At the rev-vdW-DF2 level, trigonal Mo2SeTe3 [No. 156] (-1.2% (0001) biaxial strain) shows a (0001) out-of-plane strain of 0.609 %.
At the rev-vdW-DF2 level, trigonal Ge2SSe3 [No. 156] shows a formation energy from the elements of -0.17 eV per atom.
At the PBEsol level, orthorhombic AuPdGe2 [No. 31] shows a density of states within about 0.2 eV of the Fermi energy of 0.402 states/eV per atom.
According to PBE, an isolated sheet of SiGeS2Se2 has a valence band maximum below the vacuum level of 5.91 eV.
According to PBE, CaMnF4 [I4/mcm] (-1.2% biaxial strain in the (001) plane) has a cell parameter a of 5.394 angstrom, a lattice parameter c of 10.87 angstrom, a density ρ of 3.591 g/cm^3, an average nearest-neighbor distance of 2.135 angstrom, a shortest Mn–neighbor distance in the first coordination shell of 2.089 angstrom and a largest Mn–ligand distance in the first coordination shell of 2.089 angstrom.
According to RPBE, KNbO3 [P4mm] has a calculated Eg^dir of 2.458 eV.
According to PBEsol, trigonal ZnCdSeTe [No. 156] (+0.8% axial strain in the [11-20] direction) has a mean lateral strain ε_lat of -0.270 %.
At the PBEsol level, rhombohedral Fe2BiTiO6 [No. 146] (P = 3 GPa) (remark: not the ground state) shows a change in cell volume of -1.876 %.
At the PBEsol level, tetragonal HfPbO2S [No. 123] (P = 2.5 GPa) shows a cell parameter a of 4.076 angstrom, a lattice parameter c of 5.066 angstrom, a density ρ of 8.874 g/cm^3, an average nearest-neighbor distance of 2.306 angstrom, a shortest O–neighbor distance in the first coordination shell of 2.038 angstrom and a largest O–ligand distance in the first coordination shell of 2.038 angstrom.
At the r2SCAN+rVV10 level, Cr3Mn3Ir2 [P-6m2] shows a formation energy from the elements of 0.20 eV per atom.
According to LDA, trigonal HfSi3O8 [No. 156] (at the lattice parameters of GeSi3O8) has a calculated bandgap of 4.49 eV.
According to LAK, tetragonal K2IBr [No. 123] has a me* of 0.36 m0.